At the DFT (r2SCAN) level, the (001) surface plane of C3Hf2Mo2 (C2/m) (film thickness 15.6 Å) shows a mean nearest-neighbour (NN) spacing of 2.113 Å, a z_max − z_min of the slab's atomic positions of 13.91 Å and a minimum distance between any two atoms of 1.934 Å.
According to DFT (r2SCAN), the (110) surface plane of Ti2W (I4/mmm) (film thickness 9.0 Å) has a mean nearest-neighbour (NN) spacing of 2.602 Å, a z_max − z_min of the slab's atomic positions of 6.623 Å and a minimum distance between any two atoms of 2.552 Å.
At the DFT (r2SCAN) level, the (10-10) surface plane of Ca2Pd6Sb3 (P-62m) (film thickness 6.6 Å) shows a mean nearest-neighbour (NN) spacing of 2.689 Å, a z_max − z_min of the slab's atomic positions of 5.370 Å and a minimum distance between any two atoms of 2.592 Å.
At the DFT (r2SCAN) level, the (11-20) surface of ZrTiAs2 (R3m) (5.5 Å film) shows a mean nearest-neighbour (NN) spacing of 2.542 Å, a z_max − z_min of the slab's atomic positions of 4.241 Å and a minimum distance between any two atoms of 2.457 Å.
At the DFT (r2SCAN) level, the (10-11) surface plane of In2Te3 (indium(III) telluride) (R-3c) (film thickness 6.1 Å) shows a mean nearest-neighbour (NN) spacing of 2.802 Å, a z_max − z_min of the slab's atomic positions of 5.457 Å and a minimum distance between any two atoms of 2.727 Å.
According to DFT (PBEsol), the (010) surface plane of F6In2Ti (C2/m) (film thickness 15.0 Å) has a mean nearest-neighbour (NN) spacing of 1.998 Å, a z_max − z_min of the slab's atomic positions of 13.74 Å and a minimum distance between any two atoms of 1.802 Å.
At the hybrid DFT (HSE06) level, the (101) surface of MgIn2Po4 (I-42m) (11.4 Å film) shows a mean nearest-neighbour (NN) spacing of 2.839 Å, a z_max − z_min of the slab's atomic positions of 10.36 Å and a minimum distance between any two atoms of 2.775 Å.
At the DFT (r2SCAN) level, the (11-20) surface plane of CaZn (R-3m) (film thickness 10.9 Å) shows a mean nearest-neighbour (NN) spacing of 2.778 Å, a z_max − z_min of the slab's atomic positions of 8.597 Å and a minimum distance between any two atoms of 2.464 Å.
According to DFT (r2SCAN), the (100) surface plane of AuGaMg2Sr (I4mm) (film thickness 6.6 Å) has a mean nearest-neighbour (NN) spacing of 2.766 Å, a z_max − z_min of the slab's atomic positions of 4.485 Å and a minimum distance between any two atoms of 2.540 Å.
At the DFT (r2SCAN) level, the (010) surface of BaMgAl2Si (Imm2) (9.2 Å film) shows a mean nearest-neighbour (NN) spacing of 2.787 Å, a z_max − z_min of the slab's atomic positions of 7.251 Å and a minimum distance between any two atoms of 2.509 Å.
At the DFT (r2SCAN) level, the (100) surface of ScZr2Zn5 (I4/mmm) (4.4 Å film) shows a mean nearest-neighbour (NN) spacing of 2.695 Å, a z_max − z_min of the slab's atomic positions of 2.612 Å and a minimum distance between any two atoms of 2.688 Å.
At the DFT (PBEsol) level, the (110) surface plane of Cu4MnSc5 (P4/mmm) (film thickness 9.0 Å) shows a mean nearest-neighbour (NN) spacing of 2.611 Å, a z_max − z_min of the slab's atomic positions of 7.037 Å and a minimum distance between any two atoms of 2.531 Å.
According to DFT (r2SCAN), the (001) surface plane of AgTe8V4 (F-43m) (film thickness 5.4 Å) has a mean nearest-neighbour (NN) spacing of 2.659 Å, a z_max − z_min of the slab's atomic positions of 3.272 Å and a minimum distance between any two atoms of 2.602 Å.
According to DFT (r2SCAN), the (100) surface plane of CNO2Sc4 (I4/mmm) (film thickness 4.5 Å) has a mean nearest-neighbour (NN) spacing of 2.160 Å, a z_max − z_min of the slab's atomic positions of 2.357 Å and a minimum distance between any two atoms of 2.135 Å.
At the hybrid DFT (HSE06) level, the (001) surface of RbTlAu2I4 (I222) (4.3 Å film) shows a mean nearest-neighbour (NN) spacing of 2.830 Å, a z_max − z_min of the slab's atomic positions of 3.469 Å and a minimum distance between any two atoms of 2.582 Å.
According to DFT (PBEsol), the (100) surface plane of HgS2Zr (C2/c) (film thickness 12.4 Å) has a mean nearest-neighbour (NN) spacing of 2.614 Å, a z_max − z_min of the slab's atomic positions of 10.46 Å and a minimum distance between any two atoms of 2.428 Å.
According to rVV10, a freestanding sheet of SSe7Sn3V (Cm) (1-layer slab) has a mean nearest-neighbour (NN) spacing of 2.621 Å, a thickness excluding van der Waals radii of 3.707 Å, a cell parameter a of 3.760 Å and a cell parameter along the b axis of 13.36 Å.
At the hybrid DFT (HSE06) level, the (110) surface plane of CsFI (I4/mmm) (film thickness 6.2 Å) shows a mean nearest-neighbour (NN) spacing of 2.721 Å, a z_max − z_min of the slab's atomic positions of 3.456 Å and a minimum distance between any two atoms of 2.637 Å.
At the DFT (r2SCAN) level, the (11-20) surface of BaPtTe (P63/mmc) (4.6 Å film) shows a mean nearest-neighbour (NN) spacing of 2.817 Å, a z_max − z_min of the slab's atomic positions of 3.348 Å and a minimum distance between any two atoms of 2.624 Å.
At the hybrid DFT (HSE06) level, the (11-20) surface plane of IORb3 (P63/mmc) (film thickness 11.6 Å) shows a mean nearest-neighbour (NN) spacing of 2.884 Å, a z_max − z_min of the slab's atomic positions of 11.21 Å and a minimum distance between any two atoms of 2.615 Å.
At the DFT (r2SCAN) level, the (010) surface of Nb2CoSi2 (C2/m) (3.7 Å film) shows a mean nearest-neighbour (NN) spacing of 2.395 Å, a z_max − z_min of the slab's atomic positions of 2.539 Å and a minimum distance between any two atoms of 2.283 Å.
At the DFT (r2SCAN) level, the (10-10) surface plane of Ga2Y3Zn (P-3m1) (film thickness 4.3 Å) shows a mean nearest-neighbour (NN) spacing of 2.954 Å, a z_max − z_min of the slab's atomic positions of 2.984 Å and a minimum distance between any two atoms of 2.907 Å.
At the DFT (r2SCAN) level, the (001) surface of Ru2GeSi (P21) (14.3 Å film) shows a mean nearest-neighbour (NN) spacing of 2.401 Å, a z_max − z_min of the slab's atomic positions of 13.45 Å and a minimum distance between any two atoms of 2.325 Å.
At the DFT (PBEsol) level, a (010) slab of Cu2NiTi (slab thickness of about 8 Å, indexed in the ordered cell, Cu atoms nearest the surface replaced with Co) shows a mean nearest-neighbour (NN) spacing of 2.323 Å, a thickness excluding van der Waals radii of 5.915 Å and a distance from a substituent to the closest unsubstituted atom of the slab of 2.252 Å.